DFT results

Compound; Space group; System; Functional; Net magnetic moment [μB per atom]; lab value
Co (cobalt metal); Fm-3m; -; WC; 1.6; saturation moment per atom 1.7 μB (fcc, approximate value)
FeMn2CSn; P4/mmm; at 8 GPa; DFT-PBEsol; 0.6; -
Co₂Ni₂Nb₂O₉; P-3c1; -; PBE+U; 0.0; -
MnSTe; P-6m2; cell parameters taken from ReSTe; DFT (r2SCAN); 1.0; -